Simulation summary

Compound	Symmetry	System	Theory	Remark	ΔE<sub>sub</sub> [eV]
ordered Cd<sub>0.5</sub>Zn<sub>0.5</sub>O	#115	Hg replacing Zn, 1 out of 8	BEEF-vdW	-	2.76
Zr3Ga5	Cmcm	Li substituting for Ga (site 1 of 3), 1 in 20	r2SCAN+SOC	doubtful: it includes the strain energy of another functional's geometry	0.65